First-principles data

With PBEsol, we obtain for a neutral Li interstitial in Sc2GaN3 (P-3m1) (under -0.5% of biaxial strain in the (0001) plane ({111} on the underlying cubic axes), 24-atom cell) a maximum displacement of a host atom from its unrelaxed position of 0.230 angstrom. With PBE, we obtain for the (010) surface of MgZn2Se3 (Imm2) (18.3 Å film) a CBM depth below vacuum of 4.07 eV. With PET-OMAD-S (machine-learned potential), we obtain for TaNb₂P₃ (#9) an atomic volume of 15.5 A^3/atom. With LDA (VWN)+U, we obtain for cobalt dichloride (CoCl₂) (#164) a maximum local spin moment of 2.663 μ_B. Experiment gives CoCl2 (rhombohedral, R-3m) an ordered moment of 3 μB (for Co, neutron diffraction).